Computed values

crystal; case; functional; remark; result
non-passivated (11-20) surface of 4H-SiC; "C atom (bonded to 3 H and N; the lower in binding energy of 2 such) of intact adsorbed SiMe3(NMe2), areal coverage of 0.93 per square nanometer"; HSE06 ΔSCF on r²SCAN+rVV10 geometries; "not checked against measurements; at best metastable, as a reacted form is lower"; binding-energy offset of the C 1s XPS peak from that of C bonded to 3 H and one N in gas-phase N-(trimethylsilyl)dimethylamine -0.30 eV
aqueous conversion of [Sc(H3SiO4)(OH)(H2O)4]⁺ (octahedral, singlet, ligand bound by 1 O, protonated at O ×3) to [Sc(H3SiO4)(OH)(H2O)6]⁺ (dodecahedral, singlet, ligand bound by 1 O, protonated at O ×3); "balanced by liquid water; ligand, in any protonation state: silicate"; r²SCAN-D4/SMD//B3LYP-D4 with no outer waters; "not checked against measurements; a structure keeps a stray imaginary mode"; standard free energy change ΔG° at 25 °C 34.1 kJ mol⁻¹
In-Ga-O in the amorphous phase (In:Ga at. ratio 1:5); "Ga atom (bonded to 5 O; 2.41 Å from the defect) at an O vacancy with two H 4.0 and 5.8 Å away (charge +2; as one H on metal and a hydroxyl; the missing O was bonded to 3 Ga; the metals nearest to the vacant site are Ga at 2.1 Å, Ga at 2.2 Å, Ga at 2.6 Å, Ga at 2.8 Å and Ga at 3.0 Å)"; LAK on r²SCAN geometries; "such values missed their lab check; a learned potential made the glass; includes a lasting rearrangement of the glass"; C_Q (e²qQ/h) of ⁷¹Ga -16.3 MHz
Co hopping along the Cu/TiN coincidence interface (Cu(111) ∥ TiN(111), N-terminated); near-coincidence 4:3 cell, rotated through 30°, TiN layer under -2.4% and -2.4% in-plane strain; RPBE; "the same calculation in r2SCAN missed its lab check; an idealized interface"; "energy difference between substitutional Co and the most stable state of Co there 0.00 eV; ΔE(Co_Cu–V_Cu) vs. the lowest-energy Co configuration there 0.17 eV"